Calculated properties

| Formula | Symmetry | Theory | Remark | Result |
|---|---|---|---|---|
| LaSc2O4 | Cmcm, #63 | SevenNet-0 (machine-learned potential) | without LO-TO splitting | top zone-centre optical mode 461 1/cm |
| MnRh5Co2 | I4/mmm, #139 | MACE-MPA-0 (machine-learned potential) | without LO-TO splitting | top zone-centre optical mode 226 1/cm |
| ordered Mg0.5Hg0.5S | P3m1, #156 | DFT-PBEsol | - | me* 0.11 m₀ |
| Sr2CuSb | Fm-3m, #225 | hybrid DFT (HSE06) | - | me* 0.18 m₀ |